Computed values

HSE run on C₂₂H₁₆F₆O₂S₂ (P1̄) finished: calculated E_g (direct) = 3.10 eV, calculated band gap including spin-orbit coupling = 3.09 eV
r²SCAN run on Zr8Pd3In (P4/mmm) finished: bare plasma frequency ω_pl = 3.65 eV, v_F,rms = 3.73 ×10⁵ m/s, interconnect figure of merit ρλ = 15.1 ×10⁻¹⁶ Ω m², smallest principal plasma frequency = 2.80 eV, highest plasma frequency ω_p in any direction = 4.01 eV, ρ × λ (best axis) = 12.5 ×10⁻¹⁶ Ω m²